Computed values

Crystal & Symmetry & Case & Theory & Average C–Ga bond length (2 bonds of the defect C, 64-site supercell, single k-point) [Å] & Total spin moment m$_{spin}$ [μB] \\
\hline
CuAu-I ordered GaInAs$_{2}$ & P$\bar{4}$m2 & complex formed by C incorporated on the As sublattice and Te incorporated on the As sublattice, layer-by-layer In/Ga ordering on (001) in place of the nearly random real alloy, charge q = 0, Cs-symmetric & DFT (r2SCAN) & 2.029 & 0 \\